an N vacancy in a stack of orthorhombic Hf0.5Zr0.5O2 between TiN(111) electrodes, 1.2 Å inside the electrode from interface 1, at a site bonded to 6 Ti, 6.3×10¹³ per cm²; r²SCAN (remark: one site in one model); shortest Ti-Ti distance across the vacancy 2.93 angstrom
N vacancy in TiN(001)/a-Ta2O5/TiN(001), 4.2 Å inside the electrode from interface 1, at a site bonded to 6 Ti, 8.6×10¹³ per cm²; r²SCAN (remark: one site in one model); shortest Ti-Ti distance across the vacancy 3.08 angstrom